Formula	Symmetry	Case	Method	Remark	Result
Mg2CdTe3	Cc	temperature: 300, grain: 20, mass of: Cd, mass: 200.6	Boltzmann equation in r2SCAN+rVV10, with Cd's mass set to 200.6	-	mean lattice thermal conductivity at 300 K by the Boltzmann equation in r2SCAN, with one element's mass changed 3.09 W/(m K); lattice thermal conductivity in its best direction at 300 K by the Boltzmann equation in r2SCAN, with one element's mass changed 3.34 W/(m K); lattice thermal conductivity in its worst direction at 300 K by the Boltzmann equation in r2SCAN, with one element's mass changed 2.80 W/(m K); ratio of the best direction's lattice thermal conductivity to the worst's at 300 K by the Boltzmann equation in r2SCAN, with one element's mass changed 1.19; mean lattice thermal conductivity with one isotope of each element at 300 K by the Boltzmann equation in r2SCAN, with one element's mass changed 3.14 W/(m K); mean width of the phonons, as a share of their frequency, at 300 K by the Boltzmann equation in r2SCAN, with one element's mass changed 1.31 %
GaGeO3	P-31m	temperature: 300, mass of: O, mass: 72.0	Boltzmann equation in r2SCAN, with O's mass set to 72	-	mean lattice thermal conductivity at 300 K by the Boltzmann equation in r2SCAN, with one element's mass changed 16.15 W/(m K); lattice thermal conductivity in its best direction at 300 K by the Boltzmann equation in r2SCAN, with one element's mass changed 18.38 W/(m K); lattice thermal conductivity in its worst direction at 300 K by the Boltzmann equation in r2SCAN, with one element's mass changed 11.67 W/(m K); ratio of the best direction's lattice thermal conductivity to the worst's at 300 K by the Boltzmann equation in r2SCAN, with one element's mass changed 1.58; mean lattice thermal conductivity with one isotope of each element at 300 K by the Boltzmann equation in r2SCAN, with one element's mass changed 16.30 W/(m K); mean width of the phonons, as a share of their frequency, at 300 K by the Boltzmann equation in r2SCAN, with one element's mass changed 0.94 %
AlAs	-	temperature: 300, mass of: As, mass: 35.6	Boltzmann equation in r2SCAN, with As's mass set to 35.6	-	mean lattice thermal conductivity at 300 K by the Boltzmann equation in r2SCAN, with one element's mass changed 92.10 W/(m K); lattice thermal conductivity in its best direction at 300 K by the Boltzmann equation in r2SCAN, with one element's mass changed 92.10 W/(m K); lattice thermal conductivity in its worst direction at 300 K by the Boltzmann equation in r2SCAN, with one element's mass changed 92.10 W/(m K); ratio of the best direction's lattice thermal conductivity to the worst's at 300 K by the Boltzmann equation in r2SCAN, with one element's mass changed 1.00; mean lattice thermal conductivity with one isotope of each element at 300 K by the Boltzmann equation in r2SCAN, with one element's mass changed 92.10 W/(m K); mean width of the phonons, as a share of their frequency, at 300 K by the Boltzmann equation in r2SCAN, with one element's mass changed 0.36 %
Al2BiAs	I-42d	temperature: 300, mass of: Bi, mass: 121.8	Boltzmann equation in r2SCAN+rVV10, with Bi's mass set to 121.8	-	mean lattice thermal conductivity at 300 K by the Boltzmann equation in r2SCAN, with one element's mass changed 27.82 W/(m K); lattice thermal conductivity in its best direction at 300 K by the Boltzmann equation in r2SCAN, with one element's mass changed 29.04 W/(m K); lattice thermal conductivity in its worst direction at 300 K by the Boltzmann equation in r2SCAN, with one element's mass changed 25.38 W/(m K); ratio of the best direction's lattice thermal conductivity to the worst's at 300 K by the Boltzmann equation in r2SCAN, with one element's mass changed 1.14; mean lattice thermal conductivity with one isotope of each element at 300 K by the Boltzmann equation in r2SCAN, with one element's mass changed 27.82 W/(m K); mean width of the phonons, as a share of their frequency, at 300 K by the Boltzmann equation in r2SCAN, with one element's mass changed 0.32 %
AgAlTe2	I-42d	temperature: 300, mass of: Ag, mass: 6.9	Boltzmann equation in r2SCAN+rVV10, with Ag's mass set to 6.9	-	mean lattice thermal conductivity at 300 K by the Boltzmann equation in r2SCAN, with one element's mass changed 3.66 W/(m K); lattice thermal conductivity in its best direction at 300 K by the Boltzmann equation in r2SCAN, with one element's mass changed 3.81 W/(m K); lattice thermal conductivity in its worst direction at 300 K by the Boltzmann equation in r2SCAN, with one element's mass changed 3.36 W/(m K); ratio of the best direction's lattice thermal conductivity to the worst's at 300 K by the Boltzmann equation in r2SCAN, with one element's mass changed 1.13; mean lattice thermal conductivity with one isotope of each element at 300 K by the Boltzmann equation in r2SCAN, with one element's mass changed 3.73 W/(m K); mean width of the phonons, as a share of their frequency, at 300 K by the Boltzmann equation in r2SCAN, with one element's mass changed 3.56 %
La3AsS6	Cmc2_1	temperature: 300, mass of: As, mass: 10.0	Boltzmann equation in r2SCAN+rVV10, with As's mass set to 10	-	mean lattice thermal conductivity at 300 K by the Boltzmann equation in r2SCAN, with one element's mass changed 1.42 W/(m K); lattice thermal conductivity in its best direction at 300 K by the Boltzmann equation in r2SCAN, with one element's mass changed 1.54 W/(m K); lattice thermal conductivity in its worst direction at 300 K by the Boltzmann equation in r2SCAN, with one element's mass changed 1.33 W/(m K); ratio of the best direction's lattice thermal conductivity to the worst's at 300 K by the Boltzmann equation in r2SCAN, with one element's mass changed 1.16; mean lattice thermal conductivity with one isotope of each element at 300 K by the Boltzmann equation in r2SCAN, with one element's mass changed 1.43 W/(m K); mean width of the phonons, as a share of their frequency, at 300 K by the Boltzmann equation in r2SCAN, with one element's mass changed 2.68 %
Cu2MgSnTe4	I-42m	temperature: 300, mass of: Te, mass: 79.0	Boltzmann equation in r2SCAN, with Te's mass set to 79	-	mean lattice thermal conductivity at 300 K by the Boltzmann equation in r2SCAN, with one element's mass changed 5.47 W/(m K); lattice thermal conductivity in its best direction at 300 K by the Boltzmann equation in r2SCAN, with one element's mass changed 5.68 W/(m K); lattice thermal conductivity in its worst direction at 300 K by the Boltzmann equation in r2SCAN, with one element's mass changed 5.06 W/(m K); ratio of the best direction's lattice thermal conductivity to the worst's at 300 K by the Boltzmann equation in r2SCAN, with one element's mass changed 1.12; mean lattice thermal conductivity with one isotope of each element at 300 K by the Boltzmann equation in r2SCAN, with one element's mass changed 5.54 W/(m K); mean width of the phonons, as a share of their frequency, at 300 K by the Boltzmann equation in r2SCAN, with one element's mass changed 1.89 %
Y2O2Se	P-3m1	temperature: 300, mass of: Y, mass: 232.0	Boltzmann equation in r2SCAN, with Y's mass set to 232	-	mean lattice thermal conductivity at 300 K by the Boltzmann equation in r2SCAN, with one element's mass changed 12.62 W/(m K); lattice thermal conductivity in its best direction at 300 K by the Boltzmann equation in r2SCAN, with one element's mass changed 14.38 W/(m K); lattice thermal conductivity in its worst direction at 300 K by the Boltzmann equation in r2SCAN, with one element's mass changed 9.11 W/(m K); ratio of the best direction's lattice thermal conductivity to the worst's at 300 K by the Boltzmann equation in r2SCAN, with one element's mass changed 1.58; mean lattice thermal conductivity with one isotope of each element at 300 K by the Boltzmann equation in r2SCAN, with one element's mass changed 12.77 W/(m K); mean width of the phonons, as a share of their frequency, at 300 K by the Boltzmann equation in r2SCAN, with one element's mass changed 0.88 %
ordered CuIn0.5Ga0.5Te2	I-4	temperature: 300, mass of: Ga, mass: 27.0	Boltzmann equation in r2SCAN+rVV10, with Ga's mass set to 27	-	mean lattice thermal conductivity at 300 K by the Boltzmann equation in r2SCAN, with one element's mass changed 8.32 W/(m K); lattice thermal conductivity in its best direction at 300 K by the Boltzmann equation in r2SCAN, with one element's mass changed 8.54 W/(m K); lattice thermal conductivity in its worst direction at 300 K by the Boltzmann equation in r2SCAN, with one element's mass changed 7.89 W/(m K); ratio of the best direction's lattice thermal conductivity to the worst's at 300 K by the Boltzmann equation in r2SCAN, with one element's mass changed 1.08; mean lattice thermal conductivity with one isotope of each element at 300 K by the Boltzmann equation in r2SCAN, with one element's mass changed 8.47 W/(m K); mean width of the phonons, as a share of their frequency, at 300 K by the Boltzmann equation in r2SCAN, with one element's mass changed 1.16 %
CuInTeS	I2_12_12_1	temperature: 300, mass of: Te, mass: 32.1	Boltzmann equation in r2SCAN+rVV10, with Te's mass set to 32.1	-	mean lattice thermal conductivity at 300 K by the Boltzmann equation in r2SCAN, with one element's mass changed 6.53 W/(m K); lattice thermal conductivity in its best direction at 300 K by the Boltzmann equation in r2SCAN, with one element's mass changed 6.81 W/(m K); lattice thermal conductivity in its worst direction at 300 K by the Boltzmann equation in r2SCAN, with one element's mass changed 6.03 W/(m K); ratio of the best direction's lattice thermal conductivity to the worst's at 300 K by the Boltzmann equation in r2SCAN, with one element's mass changed 1.13; mean lattice thermal conductivity with one isotope of each element at 300 K by the Boltzmann equation in r2SCAN, with one element's mass changed 6.56 W/(m K); mean width of the phonons, as a share of their frequency, at 300 K by the Boltzmann equation in r2SCAN, with one element's mass changed 1.70 %
RbGe3As3	Pnma	temperature: 300, mass of: Rb, mass: 39.1	Boltzmann equation in r2SCAN+rVV10, with Rb's mass set to 39.1	-	mean lattice thermal conductivity at 300 K by the Boltzmann equation in r2SCAN, with one element's mass changed 2.78 W/(m K); lattice thermal conductivity in its best direction at 300 K by the Boltzmann equation in r2SCAN, with one element's mass changed 6.43 W/(m K); lattice thermal conductivity in its worst direction at 300 K by the Boltzmann equation in r2SCAN, with one element's mass changed 0.49 W/(m K); ratio of the best direction's lattice thermal conductivity to the worst's at 300 K by the Boltzmann equation in r2SCAN, with one element's mass changed 13.03; mean lattice thermal conductivity with one isotope of each element at 300 K by the Boltzmann equation in r2SCAN, with one element's mass changed 2.88 W/(m K); mean width of the phonons, as a share of their frequency, at 300 K by the Boltzmann equation in r2SCAN, with one element's mass changed 1.05 %
Zn2InPN4	Pmn21	temperature: 300, mass of: In, mass: 65.4	Boltzmann equation in r2SCAN, with In's mass set to 65.4	-	mean lattice thermal conductivity at 300 K by the Boltzmann equation in r2SCAN, with one element's mass changed 30.38 W/(m K); lattice thermal conductivity in its best direction at 300 K by the Boltzmann equation in r2SCAN, with one element's mass changed 33.48 W/(m K); lattice thermal conductivity in its worst direction at 300 K by the Boltzmann equation in r2SCAN, with one element's mass changed 26.04 W/(m K); ratio of the best direction's lattice thermal conductivity to the worst's at 300 K by the Boltzmann equation in r2SCAN, with one element's mass changed 1.29; mean lattice thermal conductivity with one isotope of each element at 300 K by the Boltzmann equation in r2SCAN, with one element's mass changed 31.67 W/(m K); mean width of the phonons, as a share of their frequency, at 300 K by the Boltzmann equation in r2SCAN, with one element's mass changed 0.81 %
Sr2Ca2Sb2O	I4/mmm	temperature: 300, mass of: Sb, mass: 31.0	Boltzmann equation in r2SCAN, with Sb's mass set to 31	-	mean lattice thermal conductivity at 300 K by the Boltzmann equation in r2SCAN, with one element's mass changed 3.68 W/(m K); lattice thermal conductivity in its best direction at 300 K by the Boltzmann equation in r2SCAN, with one element's mass changed 4.29 W/(m K); lattice thermal conductivity in its worst direction at 300 K by the Boltzmann equation in r2SCAN, with one element's mass changed 2.47 W/(m K); ratio of the best direction's lattice thermal conductivity to the worst's at 300 K by the Boltzmann equation in r2SCAN, with one element's mass changed 1.73; mean lattice thermal conductivity with one isotope of each element at 300 K by the Boltzmann equation in r2SCAN, with one element's mass changed 3.70 W/(m K); mean width of the phonons, as a share of their frequency, at 300 K by the Boltzmann equation in r2SCAN, with one element's mass changed 3.09 %
CuBe2GaTe4	I-42m	temperature: 300, mass of: Be, mass: 65.4	Boltzmann equation in r2SCAN+rVV10, with Be's mass set to 65.4	-	mean lattice thermal conductivity at 300 K by the Boltzmann equation in r2SCAN, with one element's mass changed 17.32 W/(m K); lattice thermal conductivity in its best direction at 300 K by the Boltzmann equation in r2SCAN, with one element's mass changed 18.05 W/(m K); lattice thermal conductivity in its worst direction at 300 K by the Boltzmann equation in r2SCAN, with one element's mass changed 15.86 W/(m K); ratio of the best direction's lattice thermal conductivity to the worst's at 300 K by the Boltzmann equation in r2SCAN, with one element's mass changed 1.14; mean lattice thermal conductivity with one isotope of each element at 300 K by the Boltzmann equation in r2SCAN, with one element's mass changed 17.92 W/(m K); mean width of the phonons, as a share of their frequency, at 300 K by the Boltzmann equation in r2SCAN, with one element's mass changed 0.57 %
Gd2HgO4	C2/m	temperature: 300, mass of: Hg, mass: 40.0	Boltzmann equation in r2SCAN, with Hg's mass set to 40	without scattering by spins	mean lattice thermal conductivity at 300 K by the Boltzmann equation in r2SCAN, with one element's mass changed 5.81 W/(m K); lattice thermal conductivity in its best direction at 300 K by the Boltzmann equation in r2SCAN, with one element's mass changed 6.90 W/(m K); lattice thermal conductivity in its worst direction at 300 K by the Boltzmann equation in r2SCAN, with one element's mass changed 4.80 W/(m K); ratio of the best direction's lattice thermal conductivity to the worst's at 300 K by the Boltzmann equation in r2SCAN, with one element's mass changed 1.44; mean lattice thermal conductivity with one isotope of each element at 300 K by the Boltzmann equation in r2SCAN, with one element's mass changed 5.83 W/(m K); lattice thermal conductivity along a at 300 K by the Boltzmann equation in r2SCAN, with one element's mass changed 5.62 W/(m K)
ordered Mg0.5Cd0.25Zn0.25Se	I-42m	temperature: 300, mass of: Mg, mass: 65.4	Boltzmann equation in r2SCAN, with Mg's mass set to 65.4	-	mean lattice thermal conductivity at 300 K by the Boltzmann equation in r2SCAN, with one element's mass changed 7.63 W/(m K); lattice thermal conductivity in its best direction at 300 K by the Boltzmann equation in r2SCAN, with one element's mass changed 7.87 W/(m K); lattice thermal conductivity in its worst direction at 300 K by the Boltzmann equation in r2SCAN, with one element's mass changed 7.16 W/(m K); ratio of the best direction's lattice thermal conductivity to the worst's at 300 K by the Boltzmann equation in r2SCAN, with one element's mass changed 1.10; mean lattice thermal conductivity with one isotope of each element at 300 K by the Boltzmann equation in r2SCAN, with one element's mass changed 7.85 W/(m K); mean width of the phonons, as a share of their frequency, at 300 K by the Boltzmann equation in r2SCAN, with one element's mass changed 1.10 %